Calculated properties

PBEsol on HSE06 geometries run on zincblende gallium phosphide, complex formed by a silicon atom occupying a gallium lattice site and a phosphorus-site vacancy, charge -1, spin 1/2, about C1 symmetry, nucleus: Si with 3 P at 2.32 to 2.36 Å, part of the defect, 3.49 Å from the atom with the most spin (remark: a lower, rearranged state exists) finished: Voronoi atomic spin population ρ = 0.058 electrons
LAK ΔSCF on r2SCAN geometries run on amorphous In-Zn oxide (In:Zn = 5:1), In atom (neighbours O at 2.11, 2.15, 2.15 and 2.27 Å; H at 1.83 Å; nearest metal Zn at 3.12 Å; 1.83 Å from the defect) at an O vacancy holding one H (charge +1; as H on metal; the missing O was bonded to 3 In; nearest metals In at 2.0 Å, In at 2.3 Å, In at 2.3 Å, Zn at 3.0 Å and In at 3.4 Å) (remark: not checked against measurements; a learned potential made the glass; without the cell's charged background, about 0.2 eV higher per unit of positive charge) finished: XPS chemical shift ΔEb of the In 3d level relative to its mean in the defect-free film = 0.35 eV
r2SCAN on HSE06 geometries run on monoclinic hafnia, complex formed by a calcium atom occupying a hafnium lattice site and a lithium interstitial defect, charge 0, spin 1/2, about C1 symmetry, nucleus: Hf with 7 O at 2.07 to 2.17 Å, 2.07 Å from the atom with the most spin (remark: this charge is never the stable one) finished: Voronoi atomic spin population ρ = -0.016 electrons
PBEsol (partly with r2SCAN force constants) + T-matrix and Boltzmann transport run on zincite (zinc oxide), strontium atom occupying a zinc lattice site, neutral charge state, defect density 1×10²⁰ cm⁻³ (remark: the same calculation in r2SCAN missed its lab check) finished: κ_lat perpendicular to c at 300 K = 28.6 W m-1 K-1, c-axis lattice thermal conductivity κL at 300 K = 30.8 W m-1 K-1
r2SCAN on r2SCAN+rVV10 geometries run on OH- and NH-covered beta-phase Si₃N₄(0001) (6.0 and 6.0 per nm², respectively), N atom (in C8H25N4Zr; bonded to 2 C and Zr; accepting an H bond from O; one of 3 alike) of reacted Zr(NMe2)4 (turned into C8H25N4Zr (with H from the slab, on O)), surface coverage 0.67 nm⁻² (remark: the surface is metastable, as it has a lower form; other products may be lower) finished: ground-state Bader charge of N = -1.28 e, Bader charge of N with the core hole (hole charge included) = -1.20 e, Bader electrons gained by the adsorbate upon core-hole creation (overestimates the charge transfer) = 0.11, initial-state ΔBE(N 1s) range across like atoms (max − min) = 0.30 eV
PBE0-D3(BJ)/SMD//B3LYP-D4 run on the aqueous cleavage of the Si-Si bond of Si(SiH3)(OH)2-SiH3 (a cluster model of silicon) by HF, 6 further explicit waters, etchant at 1 mol/L, an alternative to the lowest path found, associative path (remark: this method missed its lab check) finished: largest free energy barrier at 25 °C measured from the reactants or any preceding minimum = 71.2 kJ mol⁻¹
r2SCAN + one-dimensional multiphonon theory with HSE06 coupling run on IGZO (InGaZnO₄) (P2/m, monoclinic), complex formed by gallium on the zinc site and an indium-site vacancy, cation-ordered structure, In site coordinated by 6 O, average distance 2.19 Å, total magnetic moment 1 μB for q = -1 and 0 μB for q = -2 (remark: such values missed their lab check badly, and real capture can be far faster) finished: σn(T = 300 K) for direct multiphonon capture of an electron at a defect of charge -1 = 3.9e-19 cm²
rev-vdW-DF2 run on Al(EtCp)Cl2 adsorbed on Al/Ru-terminated RuAl(110) (remark: an adsorbate's ring lies on the surface, and has nearly left its metal) finished: shortest adsorbate-to-substrate Al–Ru bond distance = 2.59 Å, nearest-neighbour distance from adsorbate Al to surface Al = 2.60 Å, shortest adsorbate-to-substrate C–Ru bond distance = 2.25 Å, shortest adsorbate-to-substrate Cl–Ru bond distance = 2.59 Å, longest C–C bond in the adsorbed species = 1.54 Å, d_Al–C of the adsorbed species = 2.02 Å